Simulation summary

Compound & Symmetry & System & Functional & Result \\
\hline
LiAg3Cl4(100) & I-42m, No. 121 & film thickness 8.7 Å & HISS+SOC & ionization energy 8.6 eV \\
GeSi7 & R-3m, No. 166 & (0001) biaxial strain ε = +0.8% (a {111} plane of the underlying cubic structure) & GFN1-xTB (tight binding) & mean density of states in a window of roughly ±0.4 eV centred on EF 0.718 states/eV per atom \\
Sr4IrO6 & R-3c, No. 167 & As_O, substituted fraction x = 1/24 & PBE0 & total magnetic moment per cell 3 Bohr magnetons; highest spin moment of any atom 0.567 Bohr magnetons \\
InGa5Al4P6Sb4 & C2, No. 5 & - & N12-SX & theoretical bandgap 1.5 eV \\